First-principles data

gas-phase ion-pair formation e⁻ + InMeF(dmp) → InMeF⁻ + dmp⁺ (rearranged) + e⁻, dmp: 3-dimethylaminopropyl | ωB97M-V//ωB97X-D3(BJ) (remark: not checked against measurements) | reaction threshold energy from thermochemistry at 0 K: 6.41 eV
process e⁻ + WCl5(NH2) → WCl5 + NH2⁻ (dissociative attachment, gas phase) | B2GP-PLYP-D3(BJ)//ωB97X-D3(BJ) (remark: not checked against measurements) | reaction threshold energy from thermochemistry at 0 K: 1.82 eV
gas-phase dissociative ionization e⁻ + WO2(NEtMe)2 → WO2(NEtMe) + NEtMe⁺ (rearranged) + 2 e⁻ | B2GP-PLYP-D3(BJ)//ωB97X-D3(BJ) (remark: not checked against measurements) | reaction threshold energy from thermochemistry at 0 K: 9.21 eV
gas-phase DEA reaction SbO2(OH) + e⁻ → SbO(OH) + O⁻ | ωB97M-V//ωB97X-D3(BJ) (remark: not checked against measurements) | reaction threshold energy from thermochemistry at 0 K: 0.59 eV
gas-phase DEA reaction MoHCl2 + e⁻ → MoHCl + Cl⁻ | B2GP-PLYP-D3(BJ)//ωB97X-D3(BJ) (remark: not checked against measurements) | reaction threshold energy from thermochemistry at 0 K: 0.46 eV
gas-phase dissociative ionization e⁻ + GaMe(Me-amd) → GaMe⁺ + Me-amd + 2 e⁻, Me-amd: N,N'-dimethylacetamidinato | PBE0-D3(BJ)//ωB97X-D3(BJ) (remark: not checked against measurements) | reaction threshold energy from thermochemistry at 0 K: 10.00 eV
dissociative electron ionisation of an isolated AlCl3(PH3) molecule giving neutral AlCl2(PH3), Cl⁺ and 2 outgoing electrons | CCSD(T)//ωB97X-D3(BJ) (remark: not checked against measurements) | reaction threshold energy from thermochemistry at 0 K: 18.11 eV
gas-phase reaction e + TiCl4(AsH3) → AsH3⁺ + TiCl4 + 2e | PBE0-D3(BJ)//ωB97X-D3(BJ) (remark: not checked against measurements) | reaction threshold energy from thermochemistry at 0 K: 9.81 eV
electron-impact fragmentation of RuH(CO)3 gas into the anion RuH(CO)2⁻ and the cation CO⁺ | r²SCAN-D4//ωB97X-D3(BJ) (remark: not checked against measurements) | reaction threshold energy from thermochemistry at 0 K: 13.82 eV
gas-phase dissociative electron attachment e⁻ + GeH(OMe)2 → Ge(OMe)2⁻ + H | B2GP-PLYP-D3(BJ)//ωB97X-D3(BJ) (remark: not checked against measurements) | reaction threshold energy from thermochemistry at 0 K: 0.85 eV
gas-phase dissociative ionization e⁻ + Mg(EtCp)2 → Mg(EtCp)⁺ + EtCp + 2 e⁻ | r²SCAN-D4//ωB97X-D3(BJ) (remark: not checked against measurements) | reaction threshold energy from thermochemistry at 0 K: 9.68 eV
gas-phase dissociative electron attachment e⁻ + CF3CH=CHF → CF3 + CHF=CH⁻, parent molecule: (E)-1,3,3,3-tetrafluoropropene | r²SCAN-D4//ωB97X-D3(BJ) (remark: not checked against measurements) | reaction threshold energy from thermochemistry at 0 K: 3.04 eV